Calculated properties

NiCl2* → NiCl* + Cl* on I-precovered, Si-terminated NiSi2(111) (6.1 I/nm²), supercell area of 1.15 nm² by RPBE//rev-vdW-DF2 (remark: any barrier to entering the layer is left out; further bonds break past the saddle) => TS energy vs. gas-phase reactant -1.32 eV
a single W adatom on Cu(100) with Pt in a quarter of its top layer by PBEsol (remark: not checked against measurements; a lower site may have been missed; the adatom is metastable, as it's lower once it enters or rearranges the surface; functionals disagree on its spin; the added element's arrangement is assumed) => surface migration energy by the hopping mechanism, easiest direction 0.961 eV, Ea (exchange mechanism, adatom with surface atom) 0.476 eV
the reaction Ta(NH)I4* + H* → Ta(NH)I3* + HI* on N-terminated ε-TaN(10-11) by r2SCAN+rVV10//rev-vdW-DF2 (remark: this method puts whole depositions too far uphill; a pose with a barely broken bond is lower) => reaction energy relative to isolated adsorbed species, without coadsorbate interactions 2.40 eV
P-4m2 GaAlAs2 with 3.4×10²⁰ Se atoms/cm³ occupying 1.56% of the As positions, neutral dopants arranged periodically in an ordered alloy, fixed undoped r2SCAN cell, without spin-orbit interaction by TASK on r2SCAN geometries (remark: not checked against measurements; the sampled k-points may miss some valleys) => EF − E_CBM of the pure host at equal electron concentration with a homogeneous compensating background charge 0.367 eV